Task: estimate the r2SCAN+U result for SnV3O8 in Cm, No. 8.
Answer: bulk modulus B_0 164 GPa

Q: What does DFT-r2SCAN give for CrTi4S8 in C2/m?
A: The bulk modulus B_0 is 60 GPa.

Q: What does DFT-r2SCAN give for Rh4CuGa3 in R-3m, No. 166?
A: The bulk modulus B_0 is 213 GPa.

Q: What does DFT-r2SCAN give for YRhPt4 in Cmmm?
A: The bulk modulus B_0 is 206 GPa.

Q: What does DFT-r2SCAN give for LaMg2Ag2 in I4/mmm, No. 139?
A: The bulk modulus B_0 is 56 GPa.

Q: What does DFT-r2SCAN give for CaCr2B6 in Immm?
A: The bulk modulus B_0 is 186 GPa.

Q: What does DFT-r2SCAN give for monoclinic neodymium aluminum borate in C2/c, No. 15?
A: The bulk modulus B_0 is 198 GPa.

Q: What does DFT-r2SCAN give for Mo2Ru5SiB2 in P4/mbm?
A: The bulk modulus B_0 is 317 GPa.

Task: estimate the DFT-r2SCAN result for CuSeS in Pmn2_1, No. 31.
Answer: bulk modulus B_0 78 GPa

Q: What does DFT-r2SCAN give for SrYCuSe2S in Cmcm, No. 63?
A: The bulk modulus B_0 is 58 GPa.

Q: What does DFT-r2SCAN give for Mn3CoRu2As3 in Amm2, No. 38?
A: The bulk modulus B_0 is 152 GPa.

Task: estimate the DFT-r2SCAN result for La5Ir2O12 in C2/m.
Answer: bulk modulus B_0 141 GPa

Q: What does DFT-r2SCAN give for Cs2SeF6 in P-3m1, No. 164?
A: The bulk modulus B_0 is 24 GPa.

Task: estimate the r2SCAN+rVV10 result for kermesite (Sb2OS2) in P-1.
Answer: bulk modulus B_0 25 GPa

Task: estimate the DFT-r2SCAN result for Y3Rh9Sn3As2 in P-62m.
Answer: bulk modulus B_0 163 GPa

Task: estimate the DFT-r2SCAN result for Pt5Ga in Cmmm, No. 65.
Answer: bulk modulus B_0 250 GPa

Q: What does r2SCAN+U give for NiReF6 in R-3, No. 148?
A: The bulk modulus B_0 is 36 GPa.

Q: What does r2SCAN+rVV10 give for Ba2YGaS5 in Cmc2_1, No. 36?
A: The bulk modulus B_0 is 47 GPa.

Q: What does r2SCAN+rVV10 give for La2MgZnTe5 in Cmc2_1, No. 36?
A: The bulk modulus B_0 is 53 GPa.

Q: What does DFT-r2SCAN give for Sr3Tl5 in Cmcm, No. 63?
A: The bulk modulus B_0 is 30 GPa.

Q: What does r2SCAN+rVV10 give for Y8P3Te4S in R-3m, No. 166?
A: The bulk modulus B_0 is 79 GPa.

Task: estimate the DFT-r2SCAN result for ScMgGaSn in Pmmm, No. 47.
Answer: bulk modulus B_0 67 GPa

Q: What does DFT-r2SCAN give for Sr2Pd3AuAs4 in P-4m2, No. 115?
A: The bulk modulus B_0 is 93 GPa.

Q: What does DFT-r2SCAN give for FeNi6As in P4/mmm, No. 123?
A: The bulk modulus B_0 is 196 GPa.